{"formula": "HgRu₃C", "sg": "Pm3̄m", "xc": "PBE", "incompressibility [GPa]": 231}
{"formula": "MoWN₂", "sg": "P3̄m1", "xc": "PET-OMat-S (machine-learned potential)", "incompressibility [GPa]": 351}
{"formula": "Al₄AgNi₂Cu", "sg": "P4/mmm", "xc": "PET-OMat-S (machine-learned potential)", "incompressibility [GPa]": 133}
{"formula": "α-tin", "sg": "Fd3̄m", "xc": "PBE", "incompressibility [GPa]": 36, "observed": "bulk modulus 42.6 GPa (α (diamond cubic))"}
{"formula": "HfSiC2", "sg": "P63mc", "xc": "SevenNet-0 (machine-learned potential)", "incompressibility [GPa]": 193}
{"formula": "InBa₂SbO₆", "sg": "P4/mmm", "xc": "PET-MAD-S 1.6 (machine-learned potential)", "incompressibility [GPa]": 132}
{"formula": "LaCo2GeSi", "sg": "I4mm", "xc": "MACE-MPA-0 (machine-learned potential)", "incompressibility [GPa]": 110}
{"formula": "NaInS", "sg": "P4/mmm", "xc": "SevenNet-0 (machine-learned potential)", "incompressibility [GPa]": 17}
{"formula": "NbTaV₂C₄", "sg": "C2/m", "xc": "PET-OMat-S (machine-learned potential)", "incompressibility [GPa]": 281}
{"formula": "GeSi", "sg": "Fm3̄m", "xc": "GFN1-xTB (tight binding)", "incompressibility [GPa]": 109}
{"formula": "Zn₈S₅Se₃", "sg": "P3m1", "xc": "PET-OMat-S (machine-learned potential)", "incompressibility [GPa]": 63}
{"formula": "lead", "sg": "Fd3̄m", "case": "1.5 GPa", "xc": "LDA", "incompressibility [GPa]": 42, "observed": "Pb (Fm-3m) at ambient pressure: bulk modulus 41 GPa"}
{"formula": "Al₂Ga₃In₃Sb₈", "sg": "P3m1", "xc": "PET-OMat-S (machine-learned potential)", "incompressibility [GPa]": 41}
{"formula": "Mn₂SeTe", "sg": "P6̄m2", "xc": "PET-OMat-S (machine-learned potential)", "incompressibility [GPa]": 31}
{"formula": "GaAlB₂As₄", "sg": "P4̄2m", "xc": "WC", "incompressibility [GPa]": 97}
{"formula": "HgMg₃Se₂Te₂", "sg": "Pmmm", "xc": "PBEsol", "incompressibility [GPa]": 57}